First-principles data

r²SCAN+rVV10 with PBEsol's Born charges and ε∞ run on lanthanum- and potassium-codoped perovskite BaZrO₃, 1 La and 1 K for Ba per 8 formula units, lowest-energy arrangement found, stress-free, space group P-4m2, pseudocubic axes with a ≤ b ≤ c, single domain at 0 K, clamped strain (remark: not checked against measurements) finished: εr along b between E = −1 and +1 MV/cm = 47.3, P(1 MV/cm) − P(0) along b = 4.10 μC cm⁻², volumetric capacitive energy density at 1 MV cm⁻¹ along b = 2.05 J/cm³
LDA run on Zn-substituted rocksalt CaO (1 Zn_Ca per 16-f.u. cell), stress-free, space group Im-3m, pseudocubic axes a ≤ b ≤ c, single domain at 0 K and fixed strain (remark: not checked against measurements; functionals give different space groups) finished: secant permittivity along c between ±1 MV/cm = 30.3, field-induced polarization at 1 MV/cm along the c axis = 2.60 μC cm⁻², stored energy density ∫E dP from 0 to 1 MV/cm along c = 1.17 J/cm³
r²SCAN+rVV10 with PBEsol's Born charges and ε∞ run on La-substituted SrZrO₃ perovskite (2 La replacing Sr, 1 Sr vacancy, 8-f.u. cell), lowest-energy configuration found, zero stress, space group Pm, pseudocubic axes a ≤ b ≤ c, single-domain response at 0 K and constant strain (remark: not checked against measurements; the cell is polar, so this may be a frozen ferroelectric's response) finished: a-axis relative permittivity between −1 and +1 MV/cm = 35.3, induced dipole moment per unit volume along a at 1 MV/cm (stiffer bias polarity) = 3.01 μC cm⁻², capacitive energy density at an a-axis electric field of 1 MV/cm with the stiffer polarity = 1.50 J/cm³, induced dipole moment per unit volume along a at 1 MV/cm (softer bias polarity) = 3.07 μC cm⁻², a-axis stored energy density U at 1 MV/cm for the softer polarity = 1.52 J/cm³
r²SCAN+rVV10 with PBEsol's Born charges and ε∞ run on SrTiO₃–BaZrO₃ perovskite superlattice with (111) orientation, period of 1 + 1 cation planes, relaxed to zero stress, I-4, pseudocubic frame with a ≤ b ≤ c, mechanically clamped single-domain response at 0 K (remark: this method missed its lab check; its symmetry isn't settled; omits the quantum motion that keeps real SrTiO3 non-polar) finished: secant permittivity along the layer normal between ±1 MV/cm = 95.0, ΔP at 1 MV/cm normal to the layers, stiffer sense = 8.28 μC cm⁻², energy storage density at E = 1 MV/cm perpendicular to the layers, stiffer sense of the field = 3.95 J/cm³, field-induced polarization under 1 MV/cm applied normal to the layers, in the softer field sense = 8.36 μC cm⁻², energy density stored at 1 MV/cm normal to the layers, in the softer sense = 4.03 J/cm³
PBEsol run on rock-salt MgO with 2 Ga for Mg and 1 Mg vacancy in 16 formula units, lowest arrangement found, stress-free, space group I4/mmm, pseudocubic axes a ≤ b ≤ c, single domain at 0 K and fixed strain (remark: not checked against measurements; r2SCAN+rVV10 misses the rise in permittivity seen in real (Be,Mg)O films) finished: secant permittivity along c between ±1 MV/cm = 15.7, field-induced polarization at 1 MV/cm along the c axis = 1.30 μC cm⁻², stored energy density ∫E dP from 0 to 1 MV/cm along c = 0.65 J/cm³
r²SCAN+rVV10 with PBEsol's Born charges and ε∞ run on anatase TiO2 with 1 La for Ti and 1 P for Ti in 16 formula units, lowest arrangement found, stress-free, space group P1, the ideal anatase cell's axes a ≤ b, single domain at 0 K and fixed strain (remark: this method missed its lab check; the cell is polar, so this may be a frozen ferroelectric's response) finished: εr along b between E = −1 and +1 MV/cm = 50.4, induced polarization along b at 1 MV/cm (stiffer sense) = 4.12 μC cm⁻², b-axis energy storage density (ESD) at 1 MV/cm in the stiffer sense = 2.03 J/cm³, P_ind along b at 1 MV/cm (softer field polarity) = 4.62 μC cm⁻², b-axis energy storage density (ESD) at 1 MV/cm in the softer sense = 2.35 J/cm³
PBEsol run on Ba-substituted rocksalt SrO (1 Ba_Sr per 16-f.u. cell), stress-free, space group Im-3m, pseudocubic axes a ≤ b ≤ c, single domain at 0 K and fixed strain (remark: not checked against measurements) finished: secant permittivity along c between ±1 MV/cm = 21.6, field-induced polarization at 1 MV/cm along the c axis = 1.83 μC cm⁻², stored energy density ∫E dP from 0 to 1 MV/cm along c = 0.92 J/cm³
PBEsol run on rutile-phase TiO₂ containing 3 Ta and 1 Li in place of Ti atoms per 16 formula units, most stable configuration found, fully relaxed cell, monoclinic Cm, parent rutile axes with a ≤ b, monodomain, constant strain, T = 0 K (remark: the same calculation in r2SCAN+rVV10 missed its lab check; the rutile cell can't hold a distortion that may lower it; functionals disagree on how polar it is; the cell is polar, so this may be a frozen ferroelectric's response; undoped rutile TiO2 comes out much too soft) finished: εr along b between E = −1 and +1 MV/cm = 178, induced polarization along b at 1 MV/cm (stiffer sense) = 15.48 μC cm⁻², b-axis energy storage density (ESD) at 1 MV/cm in the stiffer sense = 7.01 J/cm³, P_ind along b at 1 MV/cm (softer field polarity) = 15.94 μC cm⁻², b-axis energy storage density (ESD) at 1 MV/cm in the softer sense = 7.24 J/cm³
r²SCAN+rVV10 with PBEsol's Born charges and ε∞ run on perovskite CaTiO3 with 1 Mg for Ti and 1 W for Ti in 8 formula units, lowest arrangement found, stress-free, space group P1, pseudocubic axes a ≤ b ≤ c, single domain at 0 K and fixed strain (remark: this method missed its lab check; the cell is polar, so this may be a frozen ferroelectric's response; r2SCAN+rVV10 overestimates undoped CaTiO3's permittivity) finished: εr along b between E = −1 and +1 MV/cm = 138, induced polarization along b at 1 MV/cm (stiffer sense) = 12.02 μC cm⁻², b-axis energy storage density (ESD) at 1 MV/cm in the stiffer sense = 4.70 J/cm³, P_ind along b at 1 MV/cm (softer field polarity) = 12.25 μC cm⁻², b-axis energy storage density (ESD) at 1 MV/cm in the softer sense = 4.73 J/cm³
r²SCAN+rVV10 with PBEsol's Born charges and ε∞ run on La/Li-substituted SrHfO₃ in the perovskite structure (1 Sr-site La and 1 Sr-site Li per 8 f.u.), lowest-energy configuration found, zero stress, space group Pm, pseudocubic axes a ≤ b ≤ c, single-domain response at 0 K and constant strain (remark: not checked against measurements) finished: a-axis relative permittivity between −1 and +1 MV/cm = 31.6, induced dipole moment per unit volume along a at 1 MV/cm (stiffer bias polarity) = 2.68 μC cm⁻², capacitive energy density at an a-axis electric field of 1 MV/cm with the stiffer polarity = 1.34 J/cm³, induced dipole moment per unit volume along a at 1 MV/cm (softer bias polarity) = 2.74 μC cm⁻², a-axis stored energy density U at 1 MV/cm for the softer polarity = 1.36 J/cm³
LDA run on defective SrZrO₃ in the perovskite structure with 1 O vacancy and 2 Sr-site Na per 8 f.u., lowest-energy configuration found, zero stress, space group Pm, pseudocubic axes a ≤ b ≤ c, single-domain response at 0 K and constant strain (remark: not checked against measurements; the cell is polar, so this may be a frozen ferroelectric's response) finished: secant permittivity along c between ±1 MV/cm = 32.9, field-induced polarization at 1 MV/cm along the c axis = 2.83 μC cm⁻², stored energy density ∫E dP from 0 to 1 MV/cm along c = 1.41 J/cm³
r²SCAN+rVV10 with PBEsol's Born charges and ε∞ run on TiO₂:S (rutile, 1 S_O in 16 f.u.), stress-free, space group Fmm2, the ideal rutile cell's axes a ≤ b, single domain at 0 K and fixed strain (remark: this method missed its lab check; the rutile cell can't hold a distortion that may lower it; the cell is polar, so this may be a frozen ferroelectric's response; undoped rutile TiO2 comes out much too soft) finished: secant permittivity along c between ±1 MV/cm = 249, field-induced polarization at 1 MV/cm along the c axis = 21.97 μC cm⁻², stored energy density ∫E dP from 0 to 1 MV/cm along c = 9.60 J/cm³